DFT results

- Ba2GaTaO6 (P4/mmm): GGA-PBE enthalpy of formation -2.78 eV/atom
- tetragonal Ba2O6TaTi (P4/mmm, tetragonal): GGA-PBE enthalpy of formation -3.02 eV/atom
- SnSi6C7 (R3m): PBEsol+D3 (remark: doubtful: it includes the strain energy of another functional's geometry) enthalpy of formation -0.02 eV/atom
- TaNbBi2 (Pc): GGA-PBEsol enthalpy of formation 0.38 eV/atom
- tetragonal HfMoO8Zr2 (P-4m2, tetragonal): LDA (remark: doubtful: it includes the strain energy of another functional's geometry) enthalpy of formation -3.33 eV/atom
- monoclinic GeHfNbO8Si (Cm, monoclinic): vdW-DF (remark: doubtful: it includes the strain energy of another functional's geometry) enthalpy of formation -2.59 eV/atom
- hexagonal Co6EuGa6 (P6/mmm, hexagonal): PBE+U enthalpy of formation -0.20 eV/atom
- cubic antiperovskite lithium oxide chloride: SevenNet-0 (machine-learned potential) enthalpy of formation -1.83 eV/atom
- orthorhombic GeO8Si3 (Pmmm, orthorhombic): MACE-MPA-0 (machine-learned potential) enthalpy of formation -2.51 eV/atom
- Mo2SSe2Te (P3m1): rev-vdW-DF2 enthalpy of formation -0.63 eV/atom
- hexagonal AgAl2Cu (P-6m2, hexagonal): GGA-PBE enthalpy of formation -0.08 eV/atom
- trigonal C4Si2Ti3V3 (P3m1, trigonal): GGA-PBEsol enthalpy of formation -0.76 eV/atom
- cubic AlNi4Ti3 (Im-3m, cubic): MACE-MPA-0 (machine-learned potential) enthalpy of formation -0.41 eV/atom
- tetragonal As2Pd2Sr (I4/mmm, tetragonal): GGA-PBE enthalpy of formation -0.77 eV/atom
- monoclinic AlP2Sb (Cm, monoclinic): GGA-PBE (remark: doubtful: it includes the strain energy of another functional's geometry) enthalpy of formation -0.14 eV/atom
- fluorite-type ruthenium oxide: MACE-MPA-0 (machine-learned potential) enthalpy of formation -0.85 eV/atom [expt.: RuO2 (tetragonal, P42/mnm): formation enthalpy -306 kJ/mol (298 K)]
- HfZrO3Te (Pmm2): GGA-PBEsol enthalpy of formation -2.73 eV/atom
- rhombohedral B4InN5 (R3m, rhombohedral): LDA (remark: doubtful: it includes the strain energy of another functional's geometry) enthalpy of formation -0.85 eV/atom
- Cs2ClBr (P4mm): AM05 (remark: doubtful: it includes the strain energy of another functional's geometry) enthalpy of formation -1.83 eV/atom
- monoclinic Ge10SiSn (Pm, monoclinic): PET-OMAD-S (machine-learned potential) enthalpy of formation 0.03 eV/atom
- tetragonal Ba2O6ScTa (P4/mmm, tetragonal): SevenNet-l3i5 (machine-learned potential) enthalpy of formation -3.13 eV/atom
- hexagonal zinc silicon nitride (ZnSiN2) (P-6m2, hexagonal): PET-OMat-S (machine-learned potential) (remark: doubtful: it includes the strain energy of another functional's geometry) enthalpy of formation 0.39 eV/atom
- VNbSi2 (R-3m): PET-OMat-S (machine-learned potential) enthalpy of formation -0.12 eV/atom
- HfTaC2 (P2/m): GGA-PBE enthalpy of formation -0.86 eV/atom